DFT results

Crystal & Case & Method & Remark & Energy of the singlet relative to the triplet [kJ/mol] \\
\hline
gaseous Ru(tfac)2 & tfac: trifluoroacetylacetonato & ωB97M-V//PBE0-D3(BJ) & - & 53.7 \\
gaseous ReCl5 & - & r2SCAN-D4//ωB97X-D3(BJ) & the singlet is spin-contaminated, so the true gap may be twice this; strong spin-orbit coupling is left out & 32.7 \\
gaseous MoOF2 & - & PW6B95-D3(BJ)//ωB97X-D3(BJ) & the singlet is spin-contaminated, so the true gap may be twice this & 25.1 \\
gaseous IrCp & - & PW6B95-D3(BJ)//ωB97X-D3(BJ) & the singlet is spin-contaminated, so the true gap may be twice this; strong spin-orbit coupling is left out & 26.3 \\
gaseous Co(acac)(C2H4)2 & acac: acetylacetonato & ωB97M(2)//PBE0-D3(BJ) & a ground state's spin is unsure & -69.8 \\
gaseous MoHI3 & - & ωB97M-V//ωB97X-D3(BJ) & the singlet is spin-contaminated, so the true gap may be twice this & 38.3 \\
gaseous Ir(C2H5)Cl2 & - & r2SCAN-D4//ωB97X-D3(BJ) & a species has a lower, rearranged form; strong spin-orbit coupling is left out & 24.4 \\
gaseous NiH(EtCp) & - & PW6B95-D3(BJ)//ωB97X-D3(BJ) & the singlet is spin-contaminated, so the true gap may be twice this & 33.9 \\
gaseous MoOCl2 & - & ωB97M-V//ωB97X-D3(BJ) & the singlet is spin-contaminated, so the true gap may be twice this & 27.1 \\
gaseous NiHCp & - & ωB97M-V//ωB97X-D3(BJ) & the singlet is spin-contaminated, so the true gap may be twice this & 37.1 \\
gaseous Mo(OH)2I2 & - & PW6B95-D3(BJ)//ωB97X-D3(BJ) & the singlet is spin-contaminated, so the true gap may be twice this & 32.1 \\
gaseous Rh(acac)(NH2)2 & acac: acetylacetonate & PW6B95-D3(BJ)//ωB97X-D3(BJ) & the singlet is spin-contaminated, so the true gap may be twice this & 17.6 \\
gaseous Mo(HCOO)(OH)Br2 & - & r2SCAN-D4//ωB97X-D3(BJ) & the singlet is spin-contaminated, so the true gap may be twice this & 42.7 \\
gaseous Pd(EtCp)2 & - & ωB97M-V//PBE0-D3(BJ) & a ground state's spin is unsure & 1.1 \\
gaseous W(HCOO)(OH)Cl2 & - & PBE0-D3(BJ)//ωB97X-D3(BJ) & the singlet is spin-contaminated, so the true gap may be twice this; strong spin-orbit coupling is left out & 33.2 \\
gaseous Ni(tmeda)(CH3O)Cl & tmeda: tetramethylethylenediamine & PBE0-D3(BJ)//ωB97X-D3(BJ) & - & 36.0 \\
gaseous Co(acac)(CO)2 & acac: acetylacetonato & r2SCAN-D4//PBE0-D3(BJ) & a ground state's spin is unsure & -16.8 \\
gaseous Mo(CH3N(CH3)NH)Cl3 & - & PW6B95-D3(BJ)//ωB97X-D3(BJ) & the singlet is spin-contaminated, so the true gap may be twice this & 32.4 \\
gaseous Ru(cymene) & cymene: p-cymene & r2SCAN-D4//ωB97X-V & the singlet is spin-contaminated, so the true gap may be twice this & 36.2 \\
gaseous MoHCl3 & - & PBE0-D3(BJ)//ωB97X-D3(BJ) & the singlet is spin-contaminated, so the true gap may be twice this & 37.9 \\
gaseous IrF5 & - & r2SCAN-D4//ωB97X-D3(BJ) & the singlet is spin-contaminated, so the true gap may be twice this; a ground state's spin is unsure; strong spin-orbit coupling is left out & 27.1 \\
gaseous Mo(SiH2Cl)Cl3 & - & ωB97M-V//ωB97X-D3(BJ) & the singlet is spin-contaminated, so the true gap may be twice this & 37.9 \\
gaseous Ir(EtCp)(CO) & - & PBE0-D3(BJ)//ωB97X-D3(BJ) & the singlet is spin-contaminated, so the true gap may be twice this; strong spin-orbit coupling is left out & 6.2 \\
gaseous MoOBr2 & - & PBE0-D3(BJ)//ωB97X-D3(BJ) & the singlet is spin-contaminated, so the true gap may be twice this & 28.4 \\